r²SCAN+rVV10 with HSE06 band edges predicts that the RuAl (110)–CaZrO3 (001) interface has an electron injection barrier of 2.01 eV.
r²SCAN with HSE06 band edges predicts that VIr3 on N-terminated diamond(001) (remark: this method failed its lab check) has an electron injection barrier of 3.22 eV and a hole injection barrier of 2.08 eV.